We ran r²SCAN+U on the (1-10) surface of Nd8AlCr7O24 (P-1) and found that its surface energy is 1.71 J/m².

We ran hybrid DFT (HSE06) on monoclinic K2SiSeS2 (C2/m, #12) and found that its calculated band gap is 3.54 eV.

We ran DFT (r2SCAN) on tetragonal BeAg2SiO4 (I-4, #82) and found that its calculated band gap is 1.48 eV.

We ran DFT (r2SCAN) on a (111) slab of tetragonal Ga2ZnZr2 (P4/mbm, #127) and found that its work function is 4.15 eV.

We ran a hydrogen-like model (on r²SCAN's band mass) on Cu in an interstitial position in α-GaN (remark: a hydrogen-like estimate) and found that its defect's donor level by DD-RSH-CAM, below the conduction-band bottom is 0.03 eV.

When orthorhombic Ti2CeO5 (Pmmn, #59) is calculated with hybrid DFT (HSE06), the largest atomic moment is 0.95 μB, the magnetisation is 0.00 T and the lead of parallel spins over the best other order is -14 meV per magnetic atom.

We ran DFT (r2SCAN) on trigonal Pt15NiSi24 (P3m1, #156) and found that its net moment is 0.00 μB per atom.

When In5P3Te3 (Pmm2) is calculated with hybrid DFT (HSE06), the calculated least direct gap is 0.30 eV, the calculated band gap with spin-orbit coupling is 0.28 eV, the density is 5.24 g/cm³ and the energy above competing phases is 22 meV/atom.